Calculated properties

| Formula | Symmetry | Method | Result |
|---|---|---|---|
| TlFe(CO3)(SeO3) | R-3 | r2SCAN+U+rVV10 | crystallographic density D_x 5.37 g/cm3; energy above the lowest-energy combination of other phases 28 meV per atom |
| Ca6Y2O9 | P-3m1 | diffusion Monte Carlo on cohesion (with LDA's fixed nodes, against r2SCAN) | DMC correction to E_coh -0.13 eV per atom |